We ran r2SCAN+U on Ti₁₇AlO₃₆ (No. 119) and found that its ΔEf is -3.2 eV/atom. We ran r²SCAN on He in an interstitial position (Heᵢ) in Hf₂Y₂Ba₃Si₁₆N₂₈ (No. 156) and found that its single-atom helium binding energy in the host is -0.08 eV, its ΔV_rel(He_i) is 0.2 Å3 and its change in total magnetization of the cell upon insertion of one He atom is 0.00 μB.